DFT results

crystal	theory	energy of the doublet relative to the quartet [kJ mol⁻¹]
gaseous Ru(CH3)2F3	PW6B95-D3(BJ)//ωB97X-D3(BJ)	21.7